Simulation summary

r²SCANh predicts that monoclinic BiAg$_{3}$Se$_{4}$ in P2$_{1}$/c has a computed smallest valence-to-conduction band separation at the same k-point of 0.78 eV, a calculated density of 7.12 g/cm3 and an energy above the lowest-energy combination of other phases of 33 meV/atom.
DFT-HSE06 gives rhombohedral CaZrB$_{2}$O$_{6}$ in R$\bar{3}$ a computed smallest valence-to-conduction band separation at the same k-point of 6.31 eV.
DFT-HSE06 gives monoclinic Ti$_{3}$Ba$_{2}$O$_{8}$ in C2/m a computed smallest valence-to-conduction band separation at the same k-point of 4.36 eV and a computed E$_{gap}$ with SO coupling of 4.31 eV.
DFT-HSE06 gives SrV2O5 in Pmmn a computed smallest valence-to-conduction band separation at the same k-point of 3.28 eV.
DFT-HSE06 gives Zn3Al2Se6 in R3 a computed smallest valence-to-conduction band separation at the same k-point of 2.80 eV, a computed E$_{gap}$ with SO coupling of 2.72 eV, a calculated density of 4.50 g/cm3 and an energy above the lowest-energy combination of other phases of 21 meV/atom.
DFT-HSE06 gives trigonal In$_{2}$Sc$_{4}$O$_{9}$ in P$\bar{3}$c1 a computed smallest valence-to-conduction band separation at the same k-point of 5.47 eV, a computed E$_{gap}$ with SO coupling of 5.46 eV, a calculated density of 5.11 g/cm3 and an energy above the lowest-energy combination of other phases of 46 meV/atom.
DFT-HSE06 predicts that monoclinic NbCaO$_{4}$ in P2$_{1}$/c has a computed smallest valence-to-conduction band separation at the same k-point of 3.85 eV, a calculated density of 4.33 g/cm3 and an energy above the lowest-energy combination of other phases of 85 meV/atom.
DFT-HSE06 gives orthorhombic ZnSb in Pbca a computed smallest valence-to-conduction band separation at the same k-point of 1.00 eV.
DFT-HSE06 gives tetragonal Sc$_{2}$Sr$_{3}$O$_{5}$Se in P4/mmm a computed smallest valence-to-conduction band separation at the same k-point of 4.28 eV and a computed E$_{gap}$ with SO coupling of 4.14 eV.
r²SCAN+rVV10 gives tetragonal CdMgGe$_{2}$As$_{4}$ in I$\bar{4}$ a computed smallest valence-to-conduction band separation at the same k-point of 0.78 eV.
DFT-HSE06 gives stannite-type InZn$_{2}$CuSe$_{4}$ a computed smallest valence-to-conduction band separation at the same k-point of 1.44 eV, a calculated density of 5.40 g/cm3 and an energy above the lowest-energy combination of other phases of 4 meV/atom.
DFT-HSE06 gives GdCl2 in P63/mmc a computed smallest valence-to-conduction band separation at the same k-point of 1.72 eV.
DFT-HSE06 gives monoclinic AuKI$_{4}$ in P2$_{1}$/c a computed smallest valence-to-conduction band separation at the same k-point of 0.94 eV and a computed E$_{gap}$ with SO coupling of 0.81 eV.
DFT-HSE06 gives tetragonal In$_{2}$AgNaSe$_{4}$ in I$\bar{4}$ a computed smallest valence-to-conduction band separation at the same k-point of 1.61 eV and a computed E$_{gap}$ with SO coupling of 1.55 eV.
DFT-HSE06 predicts that trigonal ZnBaO$_{2}$ in P3$_{1}$21 has a computed smallest valence-to-conduction band separation at the same k-point of 4.00 eV and a computed E$_{gap}$ with SO coupling of 3.98 eV.
DFT-HSE06 gives tetragonal MgKP in P4/nmm a computed smallest valence-to-conduction band separation at the same k-point of 2.54 eV.